| crystal | symmetry | system | method | remark | result |
|---|---|---|---|---|---|
| Cr₂As | Fm3̄m, cubic | - | DFT (LDA) | not the ground state | formation energy per atom 0.38 eV/atom |
| BaPb2 | P-3m1 | - | PET-OMAD-S (machine-learned potential) | - | volume 36.5 Å3/atom |
| chalcopyrite CuBSe2 | I-42d | - | GW (G0W0 from r2SCAN) | - | photon energy at which the absorption coefficient reaches 10 μm⁻¹ 3.072 eV; power reflection coefficient at 589 nm 27.22 %; n(589 nm) 3.182; k (589 nm) 0.000; n(193 nm) 2.679; k (193 nm) 1.541 |
| Sr₂LiCuP₂ | Pmm2, orthorhombic | (2,2) superlattice | hybrid DFT (HSE06) | - | volume 21.6 Å3/atom |